Computed values

## monoclinic ordered In0.25Ga0.75Sb (C2)
r²SCAN+rVV10 results
density: 5.64 g/cm³
energy above competing phases: 6 meV/atom
cohesive energy: 3.06 eV/atom

## rhombohedral TeO3 (R-3c)
derived from diffusion Monte Carlo on cohesion (with LDA's fixed nodes) and from the RPA on formation and cohesion (on r²SCAN's orbitals) results
shortfall of the RPA's cohesive energy: -0.13 eV per atom

## Nb4CrMn2Be6 (R-3m)
DFT (r2SCAN) results
net moment: 0.0 μB per atom

## trigonal indium uranium oxide (In2UO6) (P321)
r²SCAN+rVV10 results
net moment: 0.0 μB per atom

## rhombohedral Ni3HgSbO8 (R-3m), start: HSE06
G₀W₀@HSE06 results
band gap by G0W0 from HSE06: 1.67 eV
least direct gap within one spin by G0W0 from HSE06: 1.89 eV
splitting of the conduction edge between the spins by G0W0 from HSE06: 0.22 eV
splitting of the valence edge between the spins by G0W0 from HSE06: 0.41 eV

## triclinic francium tungsten chloride (FrWCl7) (P1)
DFT (r2SCAN) results
remark: the magnetic order is undecided
largest atomic moment: 0.58 μB
magnetisation: 0.00 T
lead of parallel spins over the best other order: -1 meV per magnetic atom

## cubic MgHfZn2 intermetallic (Fm-3m)
DFT (r2SCAN) results
net moment: 0.0 μB per atom

## rhombohedral Mn3Co2 intermetallic (R-3m)
DFT (r2SCAN) results
remark: not an altermagnet
spin polarisation of a current along its best direction: 0.00 %
largest altermagnetic splitting: 0.00 eV
mean altermagnetic splitting: 0.000 eV